{"formula": "Ca5Ga2Sb6", "sg": "Pbam", "case": "germanium dopant on an antimony site (Ge_Sb), 4h position, fractional coordinates 0.02, 0.4, 0.5", "xc": "r2SCAN+rVV10 with HSE06 band edges", "remark": "further charges may be stable", "number of unpaired electrons (q = 0)": 1, "number of unpaired electrons (q = -1)": 0.00}
{"formula": "Al3Ge2O14SbSr3", "sg": "P321", "case": "lithium dopant on a strontium site (Li_Sr)", "xc": "r2SCAN with HSE06 band edges", "remark": "further charges may be stable", "number of unpaired electrons (q = 0)": 1, "number of unpaired electrons (q = -1)": 0.00}